{"compound": "Ga2SeS", "space_group": "R3m", "method": "rev-vdW-DF2", "lowest optical phonon at the zone centre (negative if imaginary) [cm⁻¹]": 63.16}
{"compound": "AsNi9Ru2", "space_group": "P4/mmm", "method": "PET-OMat-S (machine-learned potential)", "lowest optical phonon at the zone centre (negative if imaginary) [cm⁻¹]": 87.71}
{"compound": "Sc2SbS", "space_group": "R-3m", "method": "DFT-PBEsol", "lowest optical phonon at the zone centre (negative if imaginary) [cm⁻¹]": 165.3}
{"compound": "AgTaZn6", "space_group": "P4/mmm", "method": "PET-MAD-S 1.6 (machine-learned potential)", "lowest optical phonon at the zone centre (negative if imaginary) [cm⁻¹]": 81.30}
{"compound": "AsCuPSr2", "space_group": "Cmc2_1", "method": "DFT-PBEsol", "lowest optical phonon at the zone centre (negative if imaginary) [cm⁻¹]": 33.30}
{"compound": "AsMnNaO4", "space_group": "I-4", "method": "DFT-PBEsol", "lowest optical phonon at the zone centre (negative if imaginary) [cm⁻¹]": 114.9}
{"compound": "Al4Ce2PdPt5", "space_group": "Cmmm", "method": "PET-OMat-S (machine-learned potential)", "lowest optical phonon at the zone centre (negative if imaginary) [cm⁻¹]": -32.54}
{"compound": "Hg3Pt3Sc2Zr", "space_group": "Amm2", "method": "PET-OMAD-S (machine-learned potential)", "lowest optical phonon at the zone centre (negative if imaginary) [cm⁻¹]": 51.96}
{"compound": "C2H6O6", "space_group": "P2_1/c", "system": "pressure: 3 GPa", "method": "rVV10", "lowest optical phonon at the zone centre (negative if imaginary) [cm⁻¹]": 66.95}
{"compound": "Zn2Si2P3Sb", "space_group": "C2", "method": "DFT-PBEsol", "lowest optical phonon at the zone centre (negative if imaginary) [cm⁻¹]": 80.14}
{"compound": "GaLaZn", "space_group": "P6_3mc", "method": "PET-MAD-S 1.6 (machine-learned potential)", "lowest optical phonon at the zone centre (negative if imaginary) [cm⁻¹]": 77.51}
{"compound": "MgTe4Y2", "space_group": "R-3m", "method": "PET-MAD-S 1.6+D3(BJ) (machine-learned potential)", "lowest optical phonon at the zone centre (negative if imaginary) [cm⁻¹]": 32.29}
{"compound": "AuSbSn", "space_group": "P3m1", "method": "DFT-r2SCAN", "lowest optical phonon at the zone centre (negative if imaginary) [cm⁻¹]": 85.35}
{"compound": "Cu5Si", "space_group": "P-62m", "method": "MACE-MPA-0 (machine-learned potential)", "lowest optical phonon at the zone centre (negative if imaginary) [cm⁻¹]": 112.8}
{"compound": "HgMnTe2", "space_group": "P3m1", "method": "PET-OMat-S (machine-learned potential)", "remark": "not the ground state", "lowest optical phonon at the zone centre (negative if imaginary) [cm⁻¹]": 26.32}
{"compound": "AlN2Sc", "space_group": "C2/m", "method": "DFT-PBEsol", "lowest optical phonon at the zone centre (negative if imaginary) [cm⁻¹]": 212.7, "mean electronic relative permittivity": 8.160, "long-wavelength refractive index (mean over directions)": 2.857}